NiPd3Se8 (C2/m)
functional: r2SCAN+rVV10
volume: 19.4 A^3/atom

CdPt(PO4)2 (C2/m)
functional: r²SCAN
volume: 11.9 A^3/atom

Ba5Ga4Se10 (Fmm2)
functional: r2SCAN+rVV10
volume: 28.3 A^3/atom

Ba4Zn2Al3 (C2/m)
functional: r²SCAN
volume: 32.3 A^3/atom